{"formula": "amorphous HfO2 with 6.7 OH/nm²", "case": "reaction O-H* + Hf(OiPr)4 → O-Hf(OiPr)3* + iPrOH (Hf(OiPr)4 = tetraisopropoxohafnium) at a full inhibitor layer of (dimethylamino)trimethylsilane (bound by SiMe3(NMe2) + H* → SiC3H9* + C2H7N; 2.5 per nm²), 1.19 nm² cell, gas at 10 Pa", "xc": "transition-state theory on r2SCAN+rVV10", "remark": "not checked against measurements; a surface atom is drawn up, over an unknown barrier; crowded by its periodic images; from a constrained structure, not a true saddle; one patch of a glass that a learned potential made; the top may be a constrained point on the way into the layer; with estimated vibrations", "base-10 logarithm of the per-site net rate in s⁻¹ at 150 °C, assuming no competing reactions": -7.8, "base-10 logarithm of the per-site net rate in s⁻¹ at 250 °C, assuming no competing reactions": -7.1, "base-10 logarithm of the per-site net rate in s⁻¹ at 350 °C, assuming no competing reactions": -6.7}
{"formula": "pristine W(110)", "case": "reaction Mo(MeCp)(CO)2(NO) → Mo(MeCp)(CO)(NO)* + CO* (Mo(MeCp)(CO)2(NO) = dicarbonyl(methylcyclopentadienyl)(nitrosyl)molybdenum) at a full inhibitor layer of butanethiol (bound by BuSH → C4H9S* + ½ H2; 6.1 per nm²), 1.48 nm² cell", "xc": "rev-vdW-DF2//r2SCAN+rVV10", "remark": "not checked against measurements; the inhibitors move aside, over an unknown barrier; the top may be a constrained point on the way into the layer", "ETS − E(separated reactants) [eV]": 5.13, "ETS(inhibited) − ETS(uninhibited), each at its best site [eV]": 10.92}
{"formula": "bare TiN(100) surface", "case": "H2 adsorbed on a full inhibitor layer of methanesulfonic acid (bound by MeSO3H → CH3SO3* + ½ H2; 5.6 per nm²), 1.78 nm² cell", "xc": "optB88-vdW//r2SCAN+rVV10", "remark": "r2SCAN+rVV10 missed its lab check on layers' densities and losses", "molecular E_ads, negative for exothermic adsorption [eV]": -0.08}
{"formula": "Ru(0001), with a full layer of H in fcc hollows", "case": "reaction Ru(tmm)(CO)3 → C7H5O3Ru* + H* (by C-H scission; Ru(tmm)(CO)3 = tricarbonyl(trimethylenemethane)ruthenium), 1.01 nm² cell, gas at 10 Pa", "xc": "transition-state theory on rev-vdW-DF2//r2SCAN+rVV10", "remark": "this method missed its lab check on sticking probabilities; another reaction may be faster; assumes that the H is carried off; with estimated vibrations", "base-10 logarithm of the per-site net rate in s⁻¹ at 150 °C, assuming no competing reactions": -19.7, "base-10 logarithm of the per-site net rate in s⁻¹ at 250 °C, assuming no competing reactions": -16.1, "base-10 logarithm of the per-site net rate in s⁻¹ at 350 °C, assuming no competing reactions": -13.7, "base-10 logarithm of the per-site net rate in s⁻¹ at 450 °C, assuming no competing reactions": -11.9}
{"formula": "pristine Cu(111)", "case": "reaction [C6H6N]* + Ru(EtCp)(dmpd) → dmpd* + [C6H6N]Ru(EtCp) (Ru(EtCp)(dmpd) = (2,4-dimethylpentadienyl)(ethylcyclopentadienyl)ruthenium) at a full inhibitor layer of aniline (bound by aniline → C6H6N* + ½ H2; 5.4 per nm²), 1.48 nm² cell, gas at 10 Pa", "xc": "transition-state theory on optB88-vdW//r2SCAN+rVV10", "remark": "not checked against measurements; a surface atom is drawn up, over an unknown barrier; from a constrained structure, not a true saddle; the final products' energy is unknown; with estimated vibrations", "base-10 logarithm of the per-site net rate in s⁻¹ at 150 °C, assuming no competing reactions": -35.2, "base-10 logarithm of the per-site net rate in s⁻¹ at 250 °C, assuming no competing reactions": -28.7, "base-10 logarithm of the per-site net rate in s⁻¹ at 350 °C, assuming no competing reactions": -24.3}
{"formula": "amorphous SiO2 with 4.1 OH/nm²", "case": "reaction C7H5O2* + H* → PhCOOH at a full inhibitor layer of benzoic acid (bound by PhCOOH + OH* → C7H5O2* + H2O; 3.4 per nm²), 1.45 nm² cell", "xc": "transition-state theory on rev-vdW-DF2//r2SCAN+rVV10", "remark": "r2SCAN+rVV10 missed its lab check on layers' densities and losses; an unconfirmed saddle; one patch of a glass that a learned potential made; the slab has a lower form; with estimated vibrations", "Arrhenius activation energy of the forward reaction at 250 °C [eV]": 0.79, "log10(kf/s⁻¹) at 250 °C": 5.8, "log10 kr (reverse reaction, kr in s⁻¹) at 250 °C": 11.7}